Calculated properties

Compound	Space group	Case	Theory	Remark	Result
Rh	Fm-3m	Ta_Rh at the unstable stacking fault along the 1/6[11-2] slip path on (111)	PBEsol on r2SCAN geometries	not checked against measurements	segregation energy (on the site nearest the fault plane, negative if bound) -0.013 eV; segregation energy (on the lowest site near the fault, negative if bound) -0.146 eV
anatase TiO2 (001) (bulk I41/amd, free-standing slab, 6 cation layers)	-	2×2 cell, with 1 × (O replaced by 2 Cl) on each face per 57 Å² cell	one-shot HSE06 on r2SCAN+rVV10 orbitals and geometries	this method missed its lab check; the k-mesh can miss a band edge	ionisation energy (from the bulk band edge, mean of both faces) 9.24 eV